LaAlTe3 (space group I-4m2), Sr substituting for La, 1 in 5 | DFT-LDA (remark: doubtful: it includes the strain energy of another functional's geometry) | substitutional energy: 0.64 eV